{"compound": "outward O diffusion at Ir(111)", "system": "1.7 O atoms/nm², from the lowest-energy site at a depth of 2.15–4.3 Å to the lowest-energy site within 2.15 Å below the surface", "method": "r²SCAN+rVV10 on rescaled rev-vdW-DF2 geometries", "remark": "not checked against measurements; magnetic, but relaxed without spin; the saddle leads to a state with a displaced host atom; not the effective barrier, as the route passes a lower minimum that would trap the atom", "ETS − EIS without zero-point energy [eV]": 2.23}
{"compound": "pristine NiO(100) surface", "system": "etch step *OH + *OH → *O + H2O(g) (H2O forming from OH and a neighbouring OH; once the site has reacted with 2 HBr), surface unit cell of 1.38 nm²", "method": "r²SCAN+rVV10", "remark": "not checked against measurements; no Hubbard U; other bonds change too; the initial surface may have a lower form", "ΔE_rxn including desorption of the products [eV]": 1.18}
{"compound": "non-crystalline In-Ga oxide of metal composition In:Ga = 1:2", "system": "Ga atom (bonded to 4 O; 3.46 Å from the defect) at an O vacancy holding two H (charge +2; as one H on metal and a hydroxyl; the missing O was bonded to 3 Ga; nearest metals Ga at 1.8 Å, Ga at 2.3 Å, Ga at 2.7 Å, Ga at 3.0 Å and Ga at 3.0 Å)", "method": "r²SCAN", "remark": "such values missed their lab check; a learned potential made the glass", "⁷¹Ga C_Q [MHz]": -16.8, "η (EFG)": 0.53}
{"compound": "non-crystalline In-Zn oxide of metal composition In:Zn = 1:1", "system": "O atom (bonded to 1 In and 3 Zn; 3.42 Å from the defect) at interstitial H (charge +1; as a hydroxyl; nearest metals In at 2.4 Å, Zn at 2.4 Å, In at 2.7 Å, Zn at 2.7 Å and In at 2.7 Å)", "method": "r²SCAN", "remark": "not checked against measurements; a learned potential made the glass; without the cell's charged background, about 0.2 eV higher per unit of positive charge; with the core hole its sign may differ", "initial-state O 1s binding energy relative to the average for oxygen in the defect-free film [eV]": 0.49, "initial-state chemical shift of the O 1s XPS binding energy from the same atom's defect-free value [eV]": 0.15}